DFT results

## Pb4CdS3Se2 (space group I4mm)
DD-r²SCANH results
computed min. direct gap: 1.184 eV

## Hf3Si5C8 (space group P3m1)
PBEsol results
V/N: 12.3 Å³ per atom

## tetragonal ScSnTe (space group P4/nmm), P = 4 GPa
HSE06 results
density of states within about 0.2 eV of the Fermi energy: 0.367 states/eV per atom

## rhombohedral BaLa<sub>2</sub>Ru (space group R3m)
BEEF-vdW results
ΔE<sub>f</sub>: -0.15 eV/atom

## Mg2ZrTi3O10 (space group Cm)
HSE06 results
V/N: 11.8 Å³ per atom

## rhombohedral HgBe<sub>3</sub>S<sub>3</sub>Se (space group R3m), uniaxial strain ε = -2% along [11-20]
r2SCAN results
average strain perpendicular to the loading direction: 0.467 %

## ZnTiN2 (space group P3m1)
PBEsol results
highest Γ-point phonon frequency of the simulation cell: 698.8 cm⁻¹

## cubic NiSiP (space group F-43m)
PBEsol results
remark: without LO-TO splitting
highest Γ-point phonon frequency: 266 cm⁻¹

## tetragonal BaFe<sub>2</sub>C<sub>2</sub> (space group I4/mmm), ε<sub>biax</sub> = +1.5% in the (001) plane
MACE-MPA-0 (machine-learned potential) results
V/N: 14.7 Å³ per atom

## SnGe3SeTe3 (space group Pm), -1.5% biaxial strain in the (001) plane
rVV10 results
softest optical mode frequency at q = 0 (negative if unstable): 16.97 cm⁻¹

## hexagonal SrCuSn (space group P6<sub>3</sub>/mmc), keeping the SrCuGe lattice
r2SCAN results
average nearest-neighbor distance: 2.721 angstrom
average Sn-site bond length (3 nearest neighbors): 2.405 angstrom

## tetragonal YbRu<sub>2</sub>P<sub>2</sub> (space group I4/mmm)
BEEF-vdW results
V/N: 15.8 Å³ per atom

## InScAl3N5 (space group R3m)
PBEsol results
V/N: 12.2 Å³ per atom

## monoclinic CdGeAsSb (space group Cc), ε<sub>biax</sub> = +1% in the (100) plane
PET-OMat-S (machine-learned potential) results
V/N: 29.9 Å³ per atom

## monoclinic MgHgZnSe<sub>3</sub> (space group Cm)
r2SCAN results
softest optical mode frequency at q = 0 (negative if unstable): 33.25 cm⁻¹

## Au2GeSSe2 (space group Cmc21)
r2SCAN results
remark: without LO-TO splitting
highest Γ-point phonon frequency: 384 cm⁻¹